{"compound": "BaCaPH", "space_group": "P63mc", "method": "r2SCAN meta-GGA", "hole mass (harmonic mean over directions) [m_e]": 1.730, "shear modulus (Hill average) [GPa]": 17.10, "Young's modulus (Hill average) [GPa]": 44.12, "elastic constant C11 [GPa]": 66.99, "elastic constant C12 [GPa]": 30.60}
{"compound": "monoclinic WTeO6", "space_group": "P2/m", "method": "DFT (PBEsol)", "calculated band gap [eV]": 1.00}
{"compound": "Fe5Sn2Si", "space_group": "Cmmm", "system": "+3% uniaxial strain along [010], other dimensions held", "method": "r2SCAN meta-GGA", "remark": "not the ground state; doubtful: it relaxed to a cell whose proportions differ from the given one's by over 8%", "magnetic moment [μB per atom]": 1.22}
{"compound": "tetragonal WMoGeSi3", "space_group": "P4mm", "system": "(001) in-plane biaxial strain of +1.5%", "method": "DFT-LDA", "calculated band gap [eV]": 0.00}
{"compound": "Sr4GaSi3", "space_group": "Pmm2", "system": "-0.5% uniaxial strain along [001]", "method": "r2SCAN meta-GGA", "volume [Å³ per atom]": 28.5}
{"compound": "Ni4CoAl5", "space_group": "P4/mmm", "method": "r2SCAN meta-GGA", "remark": "doubtful: it includes the strain energy of another functional's geometry", "formation energy [eV per atom]": -0.66}
{"compound": "dolomite-type MgCdC2O6", "space_group": "R-3", "system": "-4.5% uniaxial strain along [11-20]", "method": "B1WC", "calculated band gap [eV]": 5.33}
{"compound": "GaSbSe3", "space_group": "Cc", "method": "HSEsol", "calculated band gap [eV]": 1.35}
{"compound": "rhombohedral Sc2SiSe", "space_group": "R-3m", "system": "-1.5% strain applied along the [11-20] axis", "method": "HSE06 hybrid DFT", "density of states within about 0.2 eV of the Fermi level [states/eV per atom]": 0.142}
{"compound": "orthorhombic ScMnSi", "space_group": "Pnma", "method": "HSE06 hybrid DFT", "density of states within about 0.4 eV of the Fermi level [states/eV per atom]": 0.514, "largest spin moment on one atom [μB]": 3.611}
{"compound": "tetragonal Cu2MoTe4", "space_group": "I-42m", "method": "DFT-LDA", "remark": "doubtful: the gap is so narrow that the bands may be inverted", "electron effective mass [electron masses]": 0.58}
{"compound": "TaCo3Al2", "space_group": "P4/mmm", "method": "RPA@r2SCAN", "formation energy [eV per atom]": -0.38}
{"compound": "tetragonal Ba2Zn7Al", "space_group": "P-4m2", "method": "DFT-LDA", "volume [Å³ per atom]": 20.3}
{"compound": "tetragonal LaGaO", "space_group": "P4/nmm", "method": "r2SCAN meta-GGA", "volume [Å³ per atom]": 22.0}
{"compound": "Ag2CdSnTe4", "space_group": "I-42m", "system": "+2% uniaxial strain along [001], other dimensions held", "method": "HSE06 hybrid DFT", "onset of strong absorption (10 per μm) [eV]": 1.434, "reflectance at 589 nm [%]": 28.00, "refractive index at 589 nm": 2.898, "extinction coefficient at 589 nm": 0.951, "refractive index at 193 nm": 1.643, "extinction coefficient at 193 nm": 1.953}
{"compound": "orthorhombic Co5Pb", "space_group": "Cmmm", "method": "DFT (PBEsol)", "density [g/cm³]": 11.35, "mean distance to the nearest neighbour [Å]": 2.437, "lattice constant a [Å]": 3.681, "lattice constant b [Å]": 10.93, "lattice constant c [Å]": 3.650, "mean distance from the Pb site to its 12 nearest neighbours [Å]": 2.665}
{"compound": "tetragonal In4GeS3", "space_group": "I4/mmm", "method": "HSE06 hybrid DFT", "remark": "doubtful: it includes the strain energy of another functional's geometry", "formation energy [eV per atom]": -0.32}
{"compound": "rhombohedral PtAuSn6", "space_group": "R-3", "method": "DFT (PBEsol)", "volume [Å³ per atom]": 24.4}
{"compound": "tetragonal PuPt2Si2", "space_group": "P4/nmm", "method": "vdW-DF2", "remark": "not the ground state", "density of states within about 0.2 eV of the Fermi level [states/eV per atom]": 1.526, "spin polarisation near the Fermi level [%]": 66.49, "largest spin moment on one atom [μB]": 5.066}
{"compound": "monoclinic CH7P7O4", "space_group": "Pc", "system": "(100) in-plane biaxial strain of +1%", "method": "vdW-DF3-opt1", "calculated band gap [eV]": 1.14}
{"compound": "Sc4PdAu2Ga", "space_group": "R-3m", "method": "HSE12s", "density of states within about 0.2 eV of the Fermi level [states/eV per atom]": 0.502}
{"compound": "orthorhombic PtAu", "space_group": "Cmmm", "method": "HSE06 hybrid DFT", "density of states within about 0.4 eV of the Fermi level [states/eV per atom]": 0.401}
{"compound": "orthorhombic Cu5Fe", "space_group": "Cmmm", "method": "HSE06 hybrid DFT", "calculated band gap [eV]": 0.00}
{"compound": "rhombohedral MgHg2ZnTe4", "space_group": "R3m", "system": "R3m ordered phase, 10% dissimilar pairs", "method": "DFT (PBEsol)", "volume [Å³ per atom]": 32.6}